## Ba2IrPdIn4 in Amm2
rev-vdW-DF2 results
N(E) within ~0.2 eV of E_F: 0.474 states/eV per atom

## (100) CaPtAuAl₂ surface in P4/nmm, 6.4 Å slab
HISS+SOC results
remark: doubtful
N(E) within ~0.2 eV of E_F: 0.287 states/eV per atom

## (0001) NbCo₂Ni surface in R-3m, 6.2 Å slab
r²SCAN results
N(E) within ~0.2 eV of E_F: 0.815 states/eV per atom
spin polarization near the Fermi level: -35.16 %
largest single-site spin moment (m_max): 1.354 μB

## CoPt₂Cu in R-3m
BEEF-vdW results
N(E) within ~0.2 eV of E_F: 0.897 states/eV per atom
mean carrier speed at the Fermi energy: 4.111 10⁵ m/s
spin polarization near the Fermi level: -58.91 %
largest single-site spin moment (m_max): 1.911 μB

## LaCoBC in P4/nmm
HISS results
remark: doubtful: the cells may be in different spin or electronic states, so their differences needn't come from the stated change
N(E) within ~0.2 eV of E_F: 0.347 states/eV per atom
spin polarization near the Fermi level: -55.04 %
largest single-site spin moment (m_max): 1.681 μB

## (10-10) Ca₃NiAl₃Si₂ surface in P-62m, 17.7 Å slab
r2SCAN+rVV10 results
N(E) within ~0.2 eV of E_F: 0.533 states/eV per atom

## (0001) Zr₃NO surface in R-3, 15.6 Å slab
SOGGA results
N(E) within ~0.2 eV of E_F: 0.577 states/eV per atom

## ZrGa₂Al₃, (001)-oriented film, thickness t ≈ 12 Å (ordered-cell indices), In substitution at the outermost Al sites
N12 results
N(E) within ~0.2 eV of E_F: 0.365 states/eV per atom

## (100) GdMn₂Si₂ surface in I4/mmm, 7.7 Å slab
SOGGA results
N(E) within ~0.2 eV of E_F: 0.719 states/eV per atom
spin polarization near the Fermi level: -21.46 %
largest single-site spin moment (m_max): 6.745 μB

## (001) Au₄Al surface in P2₁3, 6.9 Å slab
HSE06 results
remark: doubtful
N(E) within ~0.2 eV of E_F: 0.296 states/eV per atom

## (11-20) CaYPd₄Al₂ surface in P-6m2, 10.8 Å slab
r²SCAN results
N(E) within ~0.2 eV of E_F: 0.511 states/eV per atom

## (001) V₂Pd₅ surface in C2/c, 3.5 Å slab
HSE06 results
N(E) within ~0.2 eV of E_F: 0.342 states/eV per atom
spin polarization near the Fermi level: 33.41 %
largest single-site spin moment (m_max): 2.301 μB

## (11-20) PdNi₅ surface in P-6m2, 3.8 Å slab
PBEsol results
N(E) within ~0.2 eV of E_F: 1.532 states/eV per atom
spin polarization near the Fermi level: -74.74 %
largest single-site spin moment (m_max): 0.876 μB

## (10-11) Ca₄Au₂Ge surface in R-3m, 8.6 Å slab
r2SCAN+rVV10 results
N(E) within ~0.2 eV of E_F: 0.348 states/eV per atom

## Rb₂NbBr₂I₄ in C2/m
vdW-DF results
remark: doubtful: a missing or small moment may come from starting with too little spin, or none
N(E) within ~0.2 eV of E_F: 1.130 states/eV per atom

## Pt₂GeSi₂ in P2₁/m
r2SCAN+SOC results
N(E) within ~0.2 eV of E_F: 0.304 states/eV per atom